the (110) As2 Be1 Ge1 surface [I4̄2d] (15.3 Å slab) was studied in LDA, where its VBM depth below vacuum equals 5.16 eV.
Within r²SCAN+D3(BJ), a sheet of InSbSe [Pm] (2 layers) (remark: doubtful) is found to have a VBM depth below vacuum of 4.83 eV.
Within rev-vdW-DF2, a two-dimensional crystal of In2 Sb4 Te9 [Cm] (2-layer) (remark: doubtful) is found to have a VBM depth below vacuum of 5.23 eV.
the (001) orthorhombic TlO₄Cl surface (3.7 Å slab) was studied in r²SCAN, where its VBM depth below vacuum equals 7.63 eV.
Within HSE06, the (001) surface of KInSe [Cmcm] (13.0 Å film) is found to have a VBM depth below vacuum of 3.58 eV.
Within HSE03, the (100) Bi1 La1 O2 Te1 surface [I4mm] (4.0 Å slab) is found to have a VBM depth below vacuum of 4.70 eV.
Within PBEsol, the (001) Ge1 O4 Ti1 surface [P2₁/c] (7.4 Å slab) is found to have a VBM depth below vacuum of 6.68 eV.
Within PBEsol, the (010) Ca1 O2 surface [C2/c] (8.9 Å slab) is found to have a VBM depth below vacuum of 3.49 eV.